Calculated properties

When the carbon–calcium complex (C<sub>O</sub>–Ca<sub>Zr</sub>) in m-zirconium dioxide (charge -2, on the O site with 3 Zr at 2.05 to 2.16 Å, atom: Ca with 6 O at 2.20 to 2.38 Å, part of the defect) is calculated with HSE06 ΔSCF on r²SCAN geometries (remark: such values missed their lab check, which had only other elements), the core-level Ca 2p binding-energy shift (relative to Ca on Zr's site at charge -2) is 0.32 eV. When the calcium–gallium complex (Ca<sub>Ga</sub>–Ga<sub>i</sub>) in monoclinic gallium(III) oxide (charge 0, on the Ga site with 6 O at 1.94 to 2.07 Å, atom: Ca with 6 O at 2.17 to 2.32 Å, part of the defect) is calculated with PBEsol ΔSCF on r²SCAN geometries (remark: such values missed their lab check, which had only other elements), the core-level Ca 2p binding-energy shift (relative to Ca on Ga's site at charge -1) is 0.57 eV.